{"compound": "KBeN", "space_group": "Cmce", "method": "r2SCAN", "effective mass of electrons [m_e]": 0.43}
{"compound": "ordered Cs₀.₅Rb₁.₅Te₀.₅Se₀.₅", "space_group": "I2₁2₁2₁, no. 24", "method": "r2SCAN+D3(BJ)-ATM", "⟨ε∞⟩": 3.223, "polarization-averaged long-wavelength refractive index": 1.795}
{"compound": "LiAuPbTe₂", "space_group": "P2/c, no. 13", "method": "PBEsol", "remark": "doubtful", "⟨ε∞⟩": 13.95, "polarization-averaged long-wavelength refractive index": 3.735}
{"compound": "Al₂B₃P₄N", "space_group": "R3m, no. 160", "method": "HSE06", "atomic volume [Å^3/atom]": 14}
{"compound": "gallium mononitride", "space_group": "R3m, no. 160", "system": "using the AlN cell parameters", "method": "r2SCAN", "low-frequency dielectric constant": 9, "experiment": "unstrained GaN (P63mc): static permittivity = 8.9 (300 K)"}
{"compound": "Ta₅Nb₂", "space_group": "R3̄m, no. 166", "method": "r2SCAN", "electron-phonon resistivity at 300 K [μΩ cm]": 20}
{"compound": "ordered GaAs₀.₂Sb₀.₈", "space_group": "I4̄m2, no. 119", "method": "HISS+SOC", "calculated bandgap energy [eV]": 0.7, "experiment": "GaAs0.2Sb0.8 (alloy, F-43m): band gap = 0.68 eV (polycrystal, 300 K, optical)"}
{"compound": "Ti₆Al₂N", "space_group": "Fm3̄m, no. 225", "method": "LDA", "mean density of states in a window of roughly ±0.2 eV centred on EF [states/eV per atom]": 1.316}
{"compound": "half-Heusler HfRhBi", "system": "using the HfRhSb cell parameters", "method": "r2SCAN", "remark": "without LO-TO splitting", "top zone-centre optical mode [cm-1]": 207}
{"compound": "LiBa₄AgC₂O₁₀", "space_group": "I4̄2m, no. 121", "method": "HSE06", "effective mass of electrons [m_e]": 1.61}
{"compound": "MgInGa₄Se₈", "space_group": "F4̄3m, no. 216", "method": "r2SCAN", "atomic volume [Å^3/atom]": 24}
{"compound": "Ni₅Al₃", "space_group": "Cmmm, no. 65", "system": "+1% biaxial strain parallel to (100)", "method": "EAM (force field)", "lowest q = 0 optical phonon frequency ν_opt (minus sign if imaginary) [cm-1]": 94.79}